Simulation summary

According to DFT (r2SCAN), the Th11Fe12C18(100) surface (I-43m, #217) has a surface energy per unit area of 1.5 J/m^2. According to DFT (r2SCAN), the (071) surface of V2Ni2Ga2Ge7 (Imm2) (no spin) (remark: may be polar) has a surface energy per unit area of 1.4 J/m^2. At the DFT (r2SCAN) level, the ordered CdSe0.5S0.5(110) surface (P-4m2, #115) shows a surface energy per unit area of 0.5 J/m^2. At the DFT (r2SCAN) level, the Cu3Au-type Ni3Pt(211) surface shows a surface energy per unit area of 2.2 J/m^2. According to DFT (r2SCAN), the Cu3GaS4(111) surface (P-43m, #215) has a surface energy per unit area of 0.6 J/m^2. According to DFT (r2SCAN), the Sc3Pt2AuSnSb2(01-11) surface (P3m1, #156) (remark: may be polar) has a surface energy per unit area of 1.5 J/m^2. According to DFT (r2SCAN), the (10-10) surface of Si5C2N4 (P63cm) (remark: may be polar) has a surface energy per unit area of 3.2 J/m^2. According to DFT (r2SCAN), the AlIrO3(10-13) surface (P63/mmc, #194) has a surface energy per unit area of 2.4 J/m^2.